First-principles data

With r2SCAN+rVV10, we obtain for BaInAs (space group P3m1) a mean atomic volume of 32.4 Å3/atom. With DFT (r2SCAN), we obtain for Cr1 Ir1 Pt1 V1 (space group Pmmm) a V-site μ_spin magnitude (incl. SOC) of 1.16 μB, a Cr-site μ_spin magnitude (incl. SOC) of 2.63 μB and a net μ_spin (SOC) of 1.50 μB per formula unit. Calculations on La3Ru2B2N3 (space group I4/mmm) with DFT (r2SCAN) yield an EFG V_zz (Ru) of 8.99 ×10²¹ V/m², a (V_xx − V_yy)/V_zz at the Ru site of 0.00, a magnitude of the Ru quadrupole coupling constant of 100 MHz, a max. NQR freq. (Ru) of 30.0 MHz, an EFG V_zz (B) of -1.41 ×10²¹ V/m² and a (V_xx − V_yy)/V_zz at the B site of 0.00. With r2SCAN+rVV10, we obtain for Cr2 Mn1 Rb2 Se6 (space group C2/m) an effective density of states at the valence band edge at room temperature of 8.8e+19 per cm³, a valence-band separation E_v1 − E_v2 within the VBM spin channel of 0.00 eV and an energy offset to the valence-band maximum of the other spin channel of 0.14 eV. Calculations on Na2 O6 Sn1 Te1 (space group P-31c) with r2SCAN shifted to the HSE06 gap yield a n(E ⊥ c) at 589 nm of 1.80 and a RI at 589 nm (along c) of 1.74. Calculations on Ti1 V1 Zn1 (space group P21/m) with DFT (r2SCAN) yield an elastic stiffness constant C11 of 207 GPa, an elastic stiffness constant C12 of 60.3 GPa, an elastic stiffness constant C13 of 62.3 GPa, an elastic stiffness constant C22 of 188 GPa, an elastic stiffness constant C23 of 81.5 GPa and an elastic stiffness constant C33 of 211 GPa. With r2SCAN+rVV10, we obtain for S8 Te1 Tl2 (space group P-1) an energy above the convex hull of 86 meV per atom, an E_coh of 2.96 eV atom⁻¹, a density of 4.23 g/cc and a ΔE_f with SOC of -0.041 eV atom⁻¹. With DFT (r2SCAN), we obtain for tetragonal CeC2 (space group I4/mmm) a wavelength at the reflectance minimum of 480 nm and a dip reflectivity R_dip of 44 %. With DFT (r2SCAN), we obtain for As3 H2 Na1 O12 Zn3 (space group C2/c) an electron effective mass at 3° from the a axis of 0.39 m0 and an electron mass transverse to that direction of 0.35 m0. Calculations on Mg6 Ni5 (space group Immm) with DFT (r2SCAN) yield a Ni 3d orbital occupancy per atom of 9.1 and an E_F-referenced center of mass of the occupied Ni 3d partial DOS of -1.58 eV. Calculations on Nd4 O7 Pd1 (space group P-1) with DFT (r2SCAN) yield a Pugh ratio (K/G) of 2.38, a speed of longitudinal sound waves of 5.45 km/s, a transverse sound velocity of 2.83 km/s, an average sound speed v_avg of 3.16 km/s, a Debye temperature of 382 K and a theoretical minimum κ_L of 1.0 W/(m·K). Calculations on Ga2 Nd1 (space group P6/mmm) with DFT (r2SCAN) yield a Ga–Ga nearest-neighbor distance of 2.45 Å and a Nd–Ga nearest-neighbor distance of 3.27 Å.